First-principles data

## amorphous phase of In-Ga-Zn-O with 3:1:1 cation stoichiometry, O atom (neighbours Ga at 1.91 Å (which has 4 O), In at 2.16 Å (5 O), In at 2.18 Å (6 O), In at 2.33 Å (6 O); 2.5 Å from the defect) at an O vacancy (charge 0; the missing O was bonded to 3 In and 1 Ga; nearest metals In at 2.1 Å, In at 2.1 Å, Ga at 2.2 Å, In at 2.4 Å and In at 2.6 Å), convolved with a 1 eV broadening function, energies calibrated on the observed peak of ZnO
LAK with a full core hole on r2SCAN geometries results
remark: such values missed their lab check; a learned potential made the glass; it may ionize in a larger cell
O K-edge XANES onset energy at σ = 0.25 Mb: 531.81 eV
intensity-weighted mean energy of the O K-edge absorption (528–548 eV): 538.46 eV
oxygen K-edge absorption peak energy (1st of 4 peaks): 534.2 eV
hν at the 2nd of 4 O K-edge absorption maxima: 538.5 eV
energy position of peak 3 of 4 in the O K-edge absorption spectrum: 540.4 eV
oxygen K-edge absorption peak energy (4th of 4 peaks): 546.2 eV

## amorphous In-Ga-Zn oxide (In:Ga:Zn = 2:1:1), O atom (bonded to 3 In at 2.09 to 2.15 Å), defect-free, quenched sample 5
r2SCAN with semicore states results
remark: such values missed their lab check; a learned potential made the glass
NQCC C_Q for ¹⁷O: 4.41 MHz

## the gas-phase dissociative ionization e⁻ + GeMeI3 → GeMeI2 + I⁺ + 2 e⁻
CCSD(T)//ωB97X-D3(BJ) results
remark: not checked against measurements
thermodynamic energy threshold E_thr at 0 K: 12.84 eV

## perovskite cell of 8 SrTiO3 units with 4 of its strontium atoms replaced by barium, one quasi-random cell, (111) film at +2% biaxial strain, space group Cc, pseudocubic axes a ≤ b ≤ c, single domain at 0 K and fixed strain
GGA-PBEsol results
remark: the same calculation in r2SCAN+rVV10 missed its lab check; for one orientation of the dopants; the cell is polar, so this may be a frozen ferroelectric's response; omits the quantum motion that keeps real SrTiO3 non-polar
static relative permittivity εr (lowest principal value): 35.6
middle eigenvalue of the static dielectric tensor: 60.6
static relative permittivity εr (maximum principal value): 88.9

## ordered PbZr0.5Ti0.5O3 in No. 160, point defect P(O), site 9b, coordination shell 1 Zr + 1 Ti + 1 Pb, d_avg = 2.19 Å
r2SCAN meta-GGA results
Bader charge of the P atom in charge state +5: 1.89 e
Bader charge of the P atom in charge state +3: 1.16 e
Bader charge of the P atom in charge state -1: -1.22 e

## oxidation by aqueous H2O2 of the Si–Si bond in silicon modeled as a Si(SiH3)2(OH)–SiH3 cluster, reactants plus 3 explicit H2O, etchant conc. 1 M, multistep oxidative route
r2SCAN-D4/SMD//B3LYP-D4 results
remark: this method missed its lab check
G(reactant complex) − G(separated reactants) at 25 °C: 16.7 kJ mol⁻¹
ΔG(separated reactants → intermediate adduct) at 25 °C: 67.1 kJ mol⁻¹
G(TS2) − G(separated reactants) at 25 °C (TS2: Si–O formation, Si–Si and O–O cleavage, 3 H transfers): 62.7 kJ mol⁻¹
free energy of the product complex with respect to the isolated reactants at 25 °C: -489.4 kJ mol⁻¹

## HF-adsorbed β-Si3N4(0001) (4.0 HF per nm², starting termination 6.0 F and 6.0 NH per nm²), removal of one surface atom as NH3(g), periodic surface cell, 1.50 nm² in area
rev-vdW-DF2//r2SCAN+rVV10 results
remark: not checked against measurements; a rebuilt layer, which a real surface needn't reach; an upper bound
removal energy at the easiest site found, with any ligands taken from the surface: 1.12 eV

## cubic yttrium oxide, point defect V(Y), charge +1, spin 1, on the Y site with 6 O at a mean 2.28 Å, about C1 symmetry, nucleus: Y with 6 O at 2.23 to 2.32 Å, 2.28 Å from the atom with the most spin
DD-PBE0 on HSE06 geometries results
remark: the state is in doubt
spin density integrated over the atom's Voronoi cell: -0.002 electrons

## ScPd2Ga in Fm-3m, r2SCAN structure
GGA-PBEsol results
remark: the lattice has imaginary phonons at 295 K in one or more functionals
ballistic conductance per unit area across the (001) plane: 0.712 ×10¹⁵ S/m²
ballistic conductance per unit area across the (110) plane: 0.789 ×10¹⁵ S/m²
ballistic conductance per unit area across the (111) plane: 0.843 ×10¹⁵ S/m²

## dimerized Ge(100)-(2×1) surface saturated with one H atom per dimer atom, reaction Ge-H* + BuSH → Ge-SBu* + H2 (BuSH = butanethiol), 10 Pa gas pressure, 1.28 nm² cell
transition-state theory on HSE06-D3(BJ)//r2SCAN+rVV10 results
remark: not checked against measurements
log10 of the desorption rate constant of the gaseous product in s⁻¹ at 250 °C: 12.6

## gas-phase dissociative electron attachment e⁻ + SiHMe3 → SiMe3⁻ + H
PBE0-D3(BJ)//ωB97X-D3(BJ) results
remark: not checked against measurements
thermodynamic energy threshold E_thr at 0 K: 3.08 eV

## CaSi (calcium monosilicide) in No. 63, point defect V(Si)
r2SCAN + dilute-defect thermodynamics with r2SCAN vibrations results
remark: this method missed its lab check on diffusion in compounds; uses lower magnetic states in which it wasn't relaxed
log₁₀ of the thermal-equilibrium defect concentration per lattice site at 400 °C at exact stoichiometry: -10.0
log₁₀ of the thermal-equilibrium defect concentration per lattice site at 400 °C for an 0.2 at.% Ca excess: -2.4
log₁₀ of the thermal-equilibrium defect concentration per lattice site at 400 °C for an 0.2 at.% Si excess: -16.5

## free-standing ZrO2 slab (parent phase: monoclinic P21/c, orientation: (111), cation layers: 2), per face and per 49 Å² cell: 4 O exchanged, each for 2 F
r2SCAN+rVV10 results
remark: not checked against measurements
effective coordination number (ECoN) of cation layer 1, counted from the surface (average of the two surfaces): 6.2

## reaction CH4* → CH3* + H* on Al-terminated θ-CuAl2(001) precovered with 4.1 CH3 per nm², slab area 1.46 × 10⁻¹⁴ cm² per cell
harmonic transition-state theory on RPBE//rev-vdW-DF2 results
remark: the surface itself rearranges
decadic logarithm of the forward rate coefficient in s⁻¹ at 200 °C: -6.2
decadic logarithm of the forward rate coefficient in s⁻¹ at 300 °C: -3.3
decadic logarithm of the forward rate coefficient in s⁻¹ at 400 °C: -1.3
log10 of the reverse rate constant in s⁻¹ at 300 °C, per site at unit coverages: 3.1
log10 of the reactive sticking probability at 300 °C, assuming no blocking by the layer: -15.6

## yttrium–lutetium neutral-atom pair in isolation, lowest-lying state found, unrestricted orbitals
scalar-relativistic r2SCAN results
excess of α over β electrons at an interatomic distance of 0.8 Å: 2
excess of α over β electrons at an interatomic distance of 0.9 Å: 2
excess of α over β electrons at an interatomic distance of 1 Å: 0.00
excess of α over β electrons at an interatomic distance of 1.1 Å: 0.00
excess of α over β electrons at an interatomic distance of 1.2 Å: 2
excess of α over β electrons at an interatomic distance of 1.3 Å: 4

## GaN(10-10) surface with every topmost Ga capped by one NH2 and every topmost N by one H, O atom (in ClMoO2; bonded to Mo) of the adsorbed product of the step N-H* + MoO2Cl2 → N-MoO2Cl* + HCl, areal coverage of 1.01 per square nanometer
r2SCAN on r2SCAN+rVV10 geometries results
remark: the product may have lower forms
Bader atomic charge q(O) in the electronic ground state: -0.82 e